First-principles data

crystal  symmetry  case  functional  remark  result
Ge-I  -  substitutional S adjacent to interstitial O, energetically preferred configuration in each charge state  HSE06  -  relaxation volume of the defect with charge 0 15.3 Å3; minimum dE_f/dε over defect orientations for biaxial tensile strain in the (001) plane, charge state 0 -98 meV/%; (dE_f/dε_∥)_max over orientations, (001) biaxial strain, tension positive, q = 0 -81 meV/%; lowest slope of formation energy vs. tensile strain among defect orientations, uniaxial stress along [110], charge 0 -137 meV/%; strain sensitivity of the defect formation energy under [110] uniaxial tensile stress, signed maximum over orientations (q = 0) 41 meV/%
cubic Y2O3  Ia-3  vanadium (V, which isn't a vacancy) on Y's site, in its lowest form at each charge  r2SCAN  not checked against measurements  relaxation volume of the defect with charge 0 -12.3 Å3
4H-SiC  -  Be-on-Si substitution adjacent to a Be-on-Si substitution, energetically preferred configuration in each charge state  r2SCAN  not checked against measurements  relaxation volume in charge state -1 with the Fermi level at the valence band maximum -1.2 Å3; relaxation volume for q = -1, EF at the CBM -1.6 Å3; strain derivative of the defect formation energy, dE_f/dε, for biaxial tension in the (001) plane, q = -1, EF at the VBM 130 meV/%; dE_f/dε for uniaxial stress ∥ [100] (ε > 0 in tension, q = -1, EF = E_VBM, min. over orientations) 32 meV/%; max. dE_f/dε over orientations (uniaxial stress ∥ [100], tensile ε > 0, q = -1, EF = E_VBM) 77 meV/%
argutite (GeO2)  -  interstitial vanadium, at the energy minimum of the migration path  HSE06  not checked against measurements  relaxation volume in charge state +3 with the Fermi level at the valence band maximum 20.7 Å3; relaxation volume for q = +3, EF at the CBM 46.0 Å3
wurtzite GaN  P63mc, no. 186  As-on-N substitution adjacent to a Be-on-Ga substitution, energetically preferred configuration in each charge state  HSE06  not checked against measurements  relaxation volume in charge state +1 with the Fermi level at the valence band maximum 9.0 Å3; relaxation volume for q = +1, EF at the CBM 15.1 Å3; strain derivative of the defect formation energy, dE_f/dε, for biaxial tension in the (001) plane, q = +1, EF at the VBM -117 meV/%; dE_f/dε for uniaxial stress ∥ [100] (ε > 0 in tension, q = +1, EF = E_VBM, min. over orientations) -137 meV/%; max. dE_f/dε over orientations (uniaxial stress ∥ [100], tensile ε > 0, q = +1, EF = E_VBM) 78 meV/%
monoclinic HfO2  -  interstitial W, energetically preferred configuration in each charge state  HSE06  the spin is unsure; not checked against measurements  relaxation volume of the defect with charge 0 12.0 Å3; rate of change of formation energy with (001) in-plane biaxial tensile strain at charge 0 -235 meV/%; slope of defect formation energy vs. axial tensile strain, uniaxial stress in the [100] direction, q = 0 -113 meV/%
sapphire (Al2O3)  -  Si-on-Al substitution adjacent to an Y-on-Al substitution, energetically preferred configuration in each charge state  r2SCAN  not checked against measurements  relaxation volume in charge state -1 with the Fermi level at the valence band maximum 23.8 Å3; relaxation volume for q = -1, EF at the CBM 15.9 Å3; strain derivative of the defect formation energy, dE_f/dε, for biaxial tension in the (001) plane, q = -1, EF at the VBM -723 meV/%; strain derivative of the defect formation energy under uniaxial tension along [100], charge state -1, Fermi level at the VBM -255 meV/%
alpha-quartz SiO2  P3221, no. 154  B-on-Si substitution adjacent to a N-on-O substitution, energetically preferred configuration in each charge state  DD-r2SCAN  not checked against measurements  relaxation volume in charge state +1 with the Fermi level at the valence band maximum -25.6 Å3; relaxation volume for q = +1, EF at the CBM -4.9 Å3